{"formula": "SiC (silicon carbide)", "sg": "P63mc", "case": "stacking fault with Zhdanov notation (3,3) on (0001), 4H polytype, Zhdanov notation read towards the Si face", "xc": "PBEsol on r2SCAN geometries", "step in an electron's potential energy across the fault (going towards the cation face) [eV]": -0.123}